{"formula": "periclase (MgO)", "case": "defect pair of a titanium-on-magnesium substitution and a scandium-on-magnesium substitution, charge +1, spin 1, about C2v symmetry, nucleus: Sc with 6 O at 2.10 to 2.13 Å, part of the defect, 2.88 Å from the atom with the most spin", "xc": "PBEsol on HSE06 geometries", "Voronoi atomic spin population ρ [electrons]": 0.213}
{"formula": "Ni(111) (clean surface)", "case": "ordered monolayer of the phosphonic acid C6H7O3P (R-PO(OH)2 → RPO3* + H2, R = phenyl)", "xc": "optB88-vdW on rev-vdW-DF2 geometries", "remark": "not checked against measurements; a small difference, which magnifies errors", "ΔE per added molecule (3.21 → 3.85 molecules/nm², ΔE < 0 favorable) [eV]": -2.1, "ΔE per added molecule (3.85 → 4.81 molecules/nm², ΔE < 0 favorable) [eV]": -1.3}
{"formula": "amorphous ternary oxide containing indium and gallium in a mole ratio of 1 to 1", "case": "Ga atom (bonded to 4 O; 3.26 Å from the defect) at interstitial H (charge -1; as a hydroxyl; nearest metals Ga at 2.3 Å, Ga at 2.6 Å, In at 2.6 Å, Ga at 2.7 Å and In at 2.7 Å)", "xc": "r2SCAN", "remark": "not checked against measurements; a learned potential made the glass; metals trap two of the electrons, and in HSE06 such forms are almost never as stable as charge +1; includes a lasting rearrangement of the glass; without the cell's charged background, about 0.2 eV higher per unit of positive charge; with the core hole its sign may differ", "Ga 1s XPS binding energy shift (initial-state approximation) referenced to the mean of all Ga sites in the defect-free film [eV]": 0.22, "initial-state Ga 1s core-level shift (CLS) from the same atom's binding energy in the pristine structure [eV]": -0.24}
{"formula": "amorphous ternary oxide containing gallium and zinc in a mole ratio of 1 to 2", "case": "O atom (bonded to 2 Ga and 2 Zn at 1.90 to 2.09 Å), quenched sample no. 4, free of defects", "xc": "r2SCAN", "remark": "such values missed their lab check; a learned potential made the glass", "electric quadrupole coupling constant C_Q of the O-17 nucleus [MHz]": 2.50, "EFG asymmetry parameter η": 0.54}
{"formula": "SnO2 glass", "case": "reaction Sn-O + HBr → Sn-Br + H-O of one molecule with one Sn-O bond, once the molecule has reacted with one 1.93 Å bond between the attacked Sn (bonded to 5 O) and the leaving O (bonded to 2 Sn, bond angle 128°), selected for its low transition state", "xc": "r2SCAN+rVV10", "remark": "a learned potential made the glass; the molecule falls apart with no barrier; the attacked bond doesn't fully break", "r(Sn_attacked–O_leaving) [Å]": 2.16, "r(Sn_attacked–Br_molecule) [Å]": 2.43, "Br(molecule)–H(transferred) distance [Å]": 2.57, "distance d(O–H) between the leaving and transferred atoms [Å]": 0.98}
{"formula": "non-crystalline InGaZnO4 formed by cooling at 3 kelvin per picosecond", "case": "O atom (neighbours Ga at 1.77 Å (which has 4 O), Zn at 1.94 Å (4 O), In at 2.15 Å (5 O); 1.8 Å from the defect) at an O vacancy (charge +2; the missing O was bonded to 1 In, 1 Ga and 1 Zn; nearest metals Ga at 2.2 Å, In at 2.3 Å, Zn at 2.3 Å, Zn at 2.7 Å and Zn at 3.2 Å), 1 eV line broadening, absolute energy scale set by the measured peak of ZnO", "xc": "r2SCAN with a full core hole", "remark": "not checked against measurements; a learned potential made the glass", "peak absorption cross section at the oxygen K edge (1st peak out of 4) [Mb]": 1.06, "σ_peak (O K-edge, 2nd of 4 peaks) [Mb]": 0.65, "O K-edge absorption cross section at the 3rd of 4 peaks [Mb]": 0.61, "O K-edge XAS peak cross-section (peak 4 of 4) [Mb]": 0.47}
{"formula": "clean p(2×2)-reconstructed Si(100) surface with buckled dimers", "case": "etch step COF2(g) → COF (on 2 Si) + F (on 1 Si) (COF2 breaking its C-F bond), 1.18 nm² surface cell", "xc": "RPBE//r2SCAN+rVV10", "remark": "not checked against measurements; the path starts from an adduct; the saddle covers only a later part of the step; the saddle covers only part of the step", "energy barrier for the back reaction [eV]": 1.98}
{"formula": "aqueous Si–N bond cleavage in Si(NH2)2F-NHSiH3 (Si3N4 cluster model) by H2O with the assistance of H2SO4", "case": "1 M pre-complexed etchant, +3 explicit H2O, associative route", "xc": "ωB97M-V/C-PCM//B3LYP-D4", "remark": "this method missed its lab check", "relative Gibbs energy of the pre-reactive complex (25 °C, separated reactants as zero) [kJ/mol]": -14.1, "Gibbs free energy of the first transition state (Si-O bond formation) relative to the separated reactants at 25 °C [kJ/mol]": 2.8}
{"formula": "reaction chd* → cyclo[CH2CHCHCHCHCH]* + H* on Rh(111) precovered with 11.9 H per nm²", "case": "1.01 nm² cell, chd: 1,3-cyclohexadiene", "xc": "harmonic transition-state theory on optB88-vdW//rev-vdW-DF2", "remark": "the same calculation in rev-vdW-DF2 missed its lab check on clean surfaces' barriers; any barrier to entering the layer is left out; may be too fast, as any rise to the separated fragments isn't counted", "decadic logarithm of the reactive sticking coefficient at 300 °C in the absence of blocking by the layer": 0.0}
{"formula": "inward migration of O at the ZrSi2(021) surface with Si termination", "case": "axes c < a < b, the most weakly bound atom of an adsorbed layer of 9.8 O atoms/nm² (6 per cell), with the others left on the surface, from its most stable site up to 2.58 Å deep to that 2.58 to 5.16 Å deep", "xc": "RPBE + harmonic transition-state theory on rescaled rev-vdW-DF2 geometries and vibrations", "remark": "not checked against measurements; metastable, as a structure with a displaced host atom lies lower", "log₁₀ rate constant (s⁻¹) at 200 °C": -13.2, "log₁₀ rate constant (s⁻¹) at 300 °C": -8.7, "log₁₀ rate constant (s⁻¹) at 400 °C": -5.5}
{"formula": "theta-TaN(0001) terminated by Ta", "case": "ordered monolayer of the amine C12H27N (R-NH2 → RNH2*, R = dodecyl), coverage 4.48 molecules nm⁻², 1 per surface cell", "xc": "rev-vdW-DF2", "remark": "not checked against measurements", "substrate work function before coating [eV]": 5.32}
{"formula": "SiH2CH3 adsorbed on Si-terminated tetragonal WSi2(112) precovered with 4.0 N(CH3)2 per nm²", "case": "surface cell area 1.24 nm²", "xc": "r2SCAN+rVV10//rev-vdW-DF2", "remark": "the same calculation in rev-vdW-DF2 missed its lab check on clean surfaces", "E_f [CH4(g)/SiH4(g)/H2(g) reference] [eV]": -0.20}
{"formula": "gas-phase formation of TaH2(CH3)Cl2 and AlH2(CH3) from TaH(CH3)2Cl2 and AlH3 via ligand exchange", "xc": "r2SCAN-D4//ωB97X-D3(BJ)", "remark": "not checked against measurements", "molar reaction enthalpy Δ_rH at T = 298 K [kJ/mol]": 4.8}
{"formula": "hydroxylated β-Ga2O3(010), with 5.8 terminal OH and 5.8 bridging OH per nm²", "case": "surface O atom (bonded to H, and to Sn of the adsorbate; accepting an H bond from O; 0.5 Å above the adsorbate-free surface's top heavy atom) beside the adsorbed product of the step O-Sn(NMe2)3* + H2O → O-Sn(NMe2)2(OH)* + HNMe2 (earlier: Sn(NMe2)4 binds at O-H and loses NMe2 as HNMe2), coverage 0.73 per nm²", "xc": "HSE06 ΔSCF on r2SCAN+rVV10 geometries", "remark": "its lab check passed, but had no case like this; the product may have lower forms", "O 1s binding energy (referenced to the vacuum level of the adsorbate-free surface, calibrated to one measured line) [eV]": 536.64, "O 1s CLS relative to the substrate component [eV]": 0.89}
{"formula": "4H-SiC", "case": "defect pair of a vanadium-on-silicon substitution and a fluorine-on-carbon substitution, 4H polytype, charge 0, spin 1, on the hexagonal site of Si and the quasi-cubic site of C, about Cs symmetry, nucleus: C with 3 Si at 1.85 to 1.87 Å and 1 V at 2.01 Å, 2.01 Å from the atom with the most spin, mean of 2 alike", "xc": "r2SCAN on HSE06 geometries", "remark": "in a test radical the isotropic part was over 25% off the all-electron value", "¹³C Fermi contact term a [MHz]": -12.2, "b(¹³C) (where A∥ = a + 2b) [MHz]": 0.47}
{"formula": "H2 adsorbed on (110)-oriented, Al/Rh-terminated RhAl after prior adsorption of 9.9 F atoms per nm²", "case": "surface cell area 1.01 nm²", "xc": "rev-vdW-DF2", "remark": "the layer has a lower arrangement that the search missed; the search may have missed a lower arrangement of the layer; may include a further rebuilding of the surface; a rough estimate, and no saddle", "E_barrier for adlayer penetration, from the gas phase [eV]": 0.10}
{"formula": "Cu diffusing along the Σ11 (113)[1-10] STGB of fcc Ir", "xc": "RPBE", "remark": "the same calculation in r2SCAN missed its lab check", "segregation energy relative to the most stable site in bulk Ir (negative = favourable) [eV]": -0.21}
{"formula": "an adlayer of dmap on Ni/Si-terminated NiSi(010) (axes b < a < c)", "case": "1.73 nm² cell, dmap: 1-dimethylamino-2-propoxide", "xc": "rev-vdW-DF2", "WF at 4.0 per nm² [eV]": 2.95, "Δq_Bader per adsorbate (mean, negative for electron gain) at 4.0 nm⁻² [e]": -0.84}
{"formula": "monoclinic (P21/c) ZrO2 with Ba on 3.12% of the cation sites and W on 3.12% of the cation sites", "case": "stress-free, one quasi-random Zr30BaWO64 cell", "xc": "HSE06", "remark": "not checked against measurements", "shortest cell edge in the pseudocubic setting [Å]": 5.176, "intermediate pseudocubic lattice parameter [Å]": 5.207, "longest edge of the pseudocubic cell [Å]": 5.356}
{"formula": "Nb/W(211) (single adatom)", "xc": "r2SCAN+rVV10", "remark": "this method missed its lab check on barriers; the program warned about an electronic state; the slab's magnetism may be an artefact", "minimum activation energy for surface diffusion by hopping [eV]": 0.669, "second-lowest directional hopping barrier for surface diffusion [eV]": 2.964, "adatom–surface atom exchange barrier, E_ex [eV]": 2.102}
{"formula": "amorphous Ga-Zn oxide (Ga:Zn = 1:5)", "case": "Zn atom (bonded to 4 O; 3.28 Å from the defect) at an O vacancy with one H 2.6 Å away (charge -1; as H on metal; the missing O was bonded to 1 Ga and 2 Zn; the metals nearest to the vacant site are Zn at 1.4 Å, Zn at 1.5 Å, Zn at 1.8 Å, Ga at 2.5 Å and Zn at 2.9 Å)", "xc": "r2SCAN", "remark": "such values missed their lab check; a learned potential made the glass; it may ionize in a larger cell; metals trap two of the electrons, and in HSE06 such forms are almost never as stable as charge +1", "⁶⁷Zn quadrupole coupling C_Q (eQV_zz/h) [MHz]": 12.1, "EFG asymmetry parameter η": 0.41}
{"formula": "zircon-type ZrSiO4", "case": "zirconium vacancy defect, spin-polarized, total moment 1 μB at charge state -1 and 0 μB at charge state -2", "xc": "HSE06 + one-dimensional multiphonon theory", "remark": "one charge is never the lowest (negative U); the carrier changes its orbital on the way; from an extrapolated curve; near or past the s-wave limit, so it only shows fast capture; such values missed their lab check badly, and real capture can be far faster", "hole-capture cross section of the -2 charge state at 300 K, direct multiphonon process [cm²]": 1.9e-12, "hole-capture cross section of the -2 charge state at 150 K, direct multiphonon process [cm²]": 3.7e-12, "hole-capture cross section of the -2 charge state at 450 K, direct multiphonon process [cm²]": 1.3e-12, "hole trapping coefficient at 300 K via direct multiphonon emission, trap charge state -2 prior to capture [cm³/s]": 1.1e-05, "E_a of the hole-capture cross-section σ_p(T) around 300 K (initial charge state q = -2) [eV]": -0.03}
{"formula": "monoclinic ZrO2", "sg": "P21/c", "case": "F on O's site next to Ti on Zr's site, charge -1, spin 1, on the O site with 3 Zr at a mean 2.09 Å, about C1 symmetry, nucleus: F with 2 Zr at 2.15 to 2.26 Å and 1 Ti at 2.20 Å, part of the defect, 2.2 Å from the atom with the most spin", "xc": "r2SCAN on HSE06 geometries", "remark": "in a test radical the isotropic part was over 25% off the all-electron value", "¹⁹F isotropic hfc constant [MHz]": 25.3, "¹⁹F axial hyperfine parameter (A∥ − a_iso)/2 [MHz]": -3.58}
{"formula": "uncoated RuO2(110) substrate", "case": "ordered monolayer of the thiol C8H18S (R-SH → RS* + H*, R = octyl, H* on a surface anion), coverage 5.1 molecules nm⁻², 2 per surface cell", "xc": "optB88-vdW on rev-vdW-DF2 geometries", "remark": "not checked against measurements; r2SCAN+rVV10's magnetism here may be an artefact; a packing that reacted further is lower, so the layer may not last; without spin, though the layer may be magnetic", "energy of reaction per attached molecule starting from the unfunctionalised substrate and the gas (negative if downhill) [eV]": -2.67}